Computed values

P1 Pt1 Y1 in P-6m2 by PET-OMat-S (machine-learned potential) → bulk elastic modulus 124 GPa
Ni7 Si1 in Fm-3m, ε_[111] = +1.2%, uniaxial by SevenNet-l3i5 (machine-learned potential) → volume per atom 10.8 Å3/atom
CdAsP in C2 by GGA-PBEsol → average electron effective mass 0.26 m₀
C14H14Cl2N2OZn in P-1, external pressure of 3 GPa by LDA+U (remark: doubtful) → average electron effective mass 5.53 m₀
Au1 Zn5 in F-43m by HSEsol → density of states within about 0.2 eV of the Fermi energy 0.244 states/eV per atom
As1 Np1 Te1 in P4/nmm, +3% uniaxial deformation along [001], cell otherwise fixed by GGA-PBEsol → density of states within about 0.2 eV of the Fermi energy 2.615 states/eV per atom, spin polarisation near the Fermi level 92.88 %, largest on-site spin moment 3.446 μB, E_strain 6.443 meV per atom, uniaxial tensile stress (negative in compression) 2.832 GPa
stannite-type Cu2ZnGeSe4 by PET-OMat-S (machine-learned potential) → ΔE_f -0.36 eV per atom
MgSn4Se5 in R-3m by PET-OMat-S (machine-learned potential) → lowest zone-center optical phonon frequency (negative if imaginary) 27.54 cm⁻¹
Ag1 C2 Rb1 in P4_2/mmc by r²SCAN+rVV10 (remark: doubtful: it relaxed to a cell whose proportions differ from the given one's by over 8%) → ΔE_f 0.34 eV per atom
F1 Ni1 O3 Sr2 in P4/nmm by r²SCAN+rVV10 → volume per atom 13.1 Å3/atom
C10H8N2O2Te in P-1 by rVV10 (remark: doubtful) → orientationally averaged effective hole mass (harmonic average) 1.899 m₀
Ag5 Al4 in P-1, ε_[001] = +0.75%, uniaxial by EAM (force field) → E_strain 0.277 meV per atom, uniaxial tensile stress (negative in compression) 0.688 GPa
Mn1 Nd2 O4 in I4/mmm by r²SCAN → magnetization M 1.57 μB/atom
In1 K1 Se1 in P2_1/m, keeping the KInPo lattice by PET-MAD-S 1.6 (machine-learned potential) → bulk elastic modulus 4 GPa
zircon (ZrSiO4), (110)-plane biaxial strain: +2% by HSEsol → calculated smallest valence-to-conduction band gap at the same k-point 6.625 eV
Ge1 Sc1 Y1 in I4/mmm by GGA-PBEsol → density of states within about 0.2 eV of the Fermi energy 1.286 states/eV per atom
Ga1 Mn4 Nb4 Ni4 Zn3 in P-43m by GGA-PBEsol → volume per atom 12.8 Å3/atom
Si5 Sn1 in Fmm2 by r²SCAN (remark: doubtful: the gap is so narrow that the bands may be inverted) → orientationally averaged effective hole mass (harmonic average) 0.248 m₀
Ta3Mo5 in Imm2 by PET-OMAD-S (machine-learned potential) → ΔE_f -0.14 eV per atom
Ba3 Ca1 Ir4 Ta4 in I4mm, +2.4% uniaxial deformation along [100], cell otherwise fixed by GGA-PBEsol → density of states within about 0.4 eV of the Fermi energy 0.840 states/eV per atom, E_strain 6.552 meV per atom, uniaxial tensile stress (negative in compression) 3.407 GPa
B1 N2 Sc1 in Pmma by r²SCAN → orientationally averaged effective hole mass (harmonic average) 0.597 m₀
Li2 Ra1 Se4 Si1 in I-42m by GGA-PBEsol → density ρ 4.772 g/cm^3, mean nearest-neighbor separation 2.506 Å, lattice parameter a 6.953 Å, c-axis length 8.404 Å, ⟨d_NN⟩ (Si site, 4-fold coordination) 2.285 Å
Co3 Ir3 W2 in Pm by r²SCAN → density of states within about 0.2 eV of the Fermi energy 0.415 states/eV per atom, spin polarisation near the Fermi level 10.24 %, largest on-site spin moment 1.364 μB
Ge1 Si5 Ta3 in C2 by r²SCAN → ⟨d_NN⟩ (Ta site, 10-fold coordination) 2.713 Å
MoCoNi2Si5 in Imm2, -1% biaxial strain in the (100) plane by r²SCAN → calculated E_gap 0.00 eV
Ir1 Mo3 Pt1 Ru1 in Amm2, external pressure of 12 GPa by r²SCAN → density of states within about 0.4 eV of the Fermi energy 0.723 states/eV per atom
Al1 Sc1 Si2 in P-3m1 by GGA-PBEsol → density of states within about 0.2 eV of the Fermi energy 0.271 states/eV per atom
MgGeTeO6 in P312 by r²SCAN-L → average electron effective mass 0.38 m₀
Ga1 Ge1 Zn2 in Pmma by GGA-PBEsol → calculated E_gap 0.00 eV
Al4 La1 Os1 in Pmma by MACE-MPA-0 (machine-learned potential) → volume per atom 19.2 Å3/atom
C2 W2 Zr1 in Immm by HSE → density of states within about 0.2 eV of the Fermi energy 0.368 states/eV per atom
epsilon-Fe2N-type W2C by r²SCAN → calculated E_gap 0.00 eV; vs measured: W2C (orthorhombic, Pbcn): band gap = 0 eV (metallic, no gap)